Crystal & Method & Result \\
\hline
Cu Σ11(332) grain boundary with O at interstitial site 2 and S substituted at the tight site & PET-MAD (a learned potential) & segregation energy per defect -0.341 eV; boundary energy 0.404 J/m²; excess volume 0.962 Å \\
oxidative addition of the H$_{3}$Si–Cl bond to In(CH$_{3}$) & CCSD(T) at the basis limit & binding energy of the complex 12.90 kJ/mol; insertion barrier 62.29 kJ/mol; reaction energy -65.72 kJ/mol \\
In for Si in plane 5 (site 1, with 4 Si as neighbours) at a contact of amorphous Mo0.33Si0.67 on Si, sample 4 & r²SCAN (VASP, relaxed, spin orbit: False) & segregation energy from the bulk -0.0562 eV; shift of the electron barrier 0.505 eV; volume added by the dopant 6.03 Å³ \\
Si hopping along Si⁰-Si²⁺-O at a Si(001)/SiO2 interface, model A (entry 38: Si-Si 2.34 Å, Si-O-Si 143°) & HSE06 (CP2K, on relaxed structures) & formation energy relative to the atom in crystalline Si 4.25 eV; energy change in the hop 0.273 eV \\
the insertion of AlCl into H3C-SiH3 & OrbMol (a learned potential, on PBE0 structures) & insertion barrier 187.40 kJ/mol; reaction energy -62.45 kJ/mol; singlet-triplet gap of the attacker 100.79 kJ/mol \\
Te hopping along O-Si⁴⁺-O at a Si(001)/SiO2 interface, model A (around 15: Si-O-Si 140° and 139°) at -8.0% strain & PET-MAD (a learned potential) & formation energy relative to the atom in crystalline Si 2.81 eV; migration barrier 1.15 eV \\
Cu Σ3(111) grain boundary with a vacancy at the loose site (2-fold supercell) & PET-MAD (a learned potential) & segregation energy per defect -0.141 eV; excess volume 0.657 Å \\
Pb diffusion via the O-Sn-O path around site 28 in SiO$_{2}$/Si(110) interface model D (Sn on a Si⁴⁺ site, Si-O-Si bond angles of 158° and 135°) & PET-MAD (a learned potential) & formation energy relative to the atom in crystalline Si -3.01 eV; migration barrier 2.85 eV \\
oxygen on Os(0001), after 30 L of O2 at 200 K & kinetic Monte Carlo on PET-MAD (a learned potential) & oxygen coverage 0.91 ML \\
reaction between HF$_{2}$Si-OSiF$_{3}$ and two molecules of HF & OrbMol (a learned potential, on PBE0 structures) & barrier 0.296 eV; reaction energy -0.200 eV \\
Ir Σ11(113) GB with N segregated to interstitial site 1 in a 2× supercell & r²SCAN (CP2K, on a learned potential's structure) & specific resistance 0.3482 fΩ m² \\
arsenic moving along the Si(0)-Si(III)-O linkage at the interface of (110) silicon with SiO$_{2}$ (total charge +1, model C, entry 9, 2.34 Å Si-Si bond, 134° Si-O-Si angle) & HSE06 & formation energy relative to the atom in crystalline Si and a host with the same charge 2.07 eV; energy change in the hop 0.820 eV; migration barrier 1.32 eV \\